Simulation summary

ordered AgTlS1.5Se0.5 in P1 by DFT-r2SCAN -> cell volume per atom 26 Å^3/atom
KSrCaBiO5 in Imm2 by r2SCAN+D4 -> cell volume per atom 16 Å^3/atom
Be2Si2SbAs3 in C2 by PET-OMat-S (machine-learned potential) -> cell volume per atom 21 Å^3/atom
ordered Ga0.125Al0.875Sb0.875As0.125 in Pmm2 by DFT-PBEsol -> cell volume per atom 28 Å^3/atom
In4GaPAs4 in Cm by DFT-r2SCAN -> cell volume per atom 27 Å^3/atom
ordered Zr0.25Ti0.75Se2 in P-3m1 by rev-vdW-DF2 -> cell volume per atom 22 Å^3/atom
SrPb2Se3 in Immm by DFT-r2SCAN -> cell volume per atom 30 Å^3/atom
Ca2Cu3Zn in P63/mmc by DFT-r2SCAN -> cell volume per atom 18 Å^3/atom